Within MGGAC, Br substituting for O in delafossite CuInO2 (site fraction 1/14) is found to have a theoretical max. energy gap near E_F of 0.473 eV and a theoretical gap between the highest occupied and lowest unoccupied levels of 0.000 eV. Within r²SCAN+D3(BJ), a neutral vacancy on the Cd sublattice (site 3 of 4) in Cd2ZnS2Se (space group Cm) (24 atoms/cell) is found to have a theoretical max. energy gap near E_F of 1.553 eV and a theoretical gap between the highest occupied and lowest unoccupied levels of 0.000 eV. BiSb5Se6Te3 (space group P1) was studied in M08-HX, where its theoretical max. energy gap near E_F equals 2.849 eV and its theoretical gap between the highest occupied and lowest unoccupied levels equals 2.849 eV. chalcopyrite AgGaS2 (space group I-42d) was studied in r²SCAN0, where its theoretical max. energy gap near E_F equals 3.316 eV and its theoretical gap between the highest occupied and lowest unoccupied levels equals 3.316 eV. Experiment gives it a band gap of 2.7 eV (chalcopyrite, 298 K). 1T-PtS2 was studied in DFT-PBEsol, where its theoretical max. energy gap near E_F equals 0.500 eV and its theoretical gap between the highest occupied and lowest unoccupied levels equals 0.500 eV. Experimentally, PtS2 (P-3m1) has a band gap of 0.95 eV. As substituting for Ge in CaMgGe (space group Pnma) (1 in 8) was studied in DFT (r2SCAN), where its theoretical max. energy gap near E_F equals 0.236 eV and its theoretical gap between the highest occupied and lowest unoccupied levels equals 0.000 eV. Within hybrid DFT (HSE06), a neutral vacancy on the Ga sublattice (site 3 of 3) in ordered Sc0.25In0.375Ga0.375N (space group Cm) (32 atoms/cell) (remark: doubtful: the cell, or its vacuum, may be too small for this result) is found to have a theoretical max. energy gap near E_F of 1.282 eV, a theoretical gap between the highest occupied and lowest unoccupied levels of 1.282 eV, a total spin magnetic moment of the cell of 1 Bohr magnetons and a max. atomic spin moment m_s of 0.647 Bohr magnetons. Within hybrid DFT (HSE06), In substituting for Ga (site 3 of 5) in Ga7BAs4Sb4 (space group Amm2) (site fraction 1/14) is found to have a theoretical max. energy gap near E_F of 0.681 eV and a theoretical gap between the highest occupied and lowest unoccupied levels of 0.681 eV. Within TPSSh, Se substituting for F in Cs2RbGaF6 (space group Fm-3m) (site fraction 1/18) is found to have a theoretical max. energy gap near E_F of 4.099 eV, a theoretical gap between the highest occupied and lowest unoccupied levels of 0.000 eV, a total spin magnetic moment of the cell of 1 Bohr magnetons and a max. atomic spin moment m_s of 0.545 Bohr magnetons. Within DFT (r2SCAN), Ba substituting for Cs in ordered Cs0.5Rb0.5ZnP (space group P-3m1) (site fraction 1/4) is found to have a theoretical max. energy gap near E_F of 0.665 eV and a theoretical gap between the highest occupied and lowest unoccupied levels of 0.000 eV. Pb substituting for Al (next to 1 In and 3 Se) in InGa2AlSe4 (space group P3m1) (1 in 6) was studied in HSE06+D3(BJ), where its theoretical max. energy gap near E_F equals 0.370 eV, its theoretical gap between the highest occupied and lowest unoccupied levels equals 0.243 eV, its total spin magnetic moment of the cell equals 1 Bohr magnetons and its max. atomic spin moment m_s equals 0.125 Bohr magnetons. Ag4Te11SI4 (space group P1) (closely spaced dopants) was studied in DFT-PBEsol (remark: doubtful: it relaxed to a cell whose proportions differ from the given one's by over 8%), where its theoretical max. energy gap near E_F equals 0.709 eV and its theoretical gap between the highest occupied and lowest unoccupied levels equals 0.709 eV. Within HSEsol, ordered Sn0.375Si0.625 (space group Pmm2) is found to have a theoretical max. energy gap near E_F of 0.330 eV and a theoretical gap between the highest occupied and lowest unoccupied levels of 0.330 eV. Within hybrid DFT (HSE06), Ru substituting for Ga in zinc-blende GaN (space group F-43m) (1 in 16) (remark: doubtful) is found to have a theoretical max. energy gap near E_F of 1.411 eV. Experimentally, undoped GaN (cubic, F-43m) has a band gap of 3.3 eV. In substituting for Si (site 1 of 2) in orthorhombic SiAs2 (space group Pbam) (1 in 16) was studied in r²SCAN+D4, where its theoretical max. energy gap near E_F equals 0.832 eV and its theoretical gap between the highest occupied and lowest unoccupied levels equals 0.000 eV. CsSbCl6 (space group R-3) was studied in GW (G0W0 from r²SCAN) (remark: doubtful), where its theoretical max. energy gap near E_F equals 4.817 eV.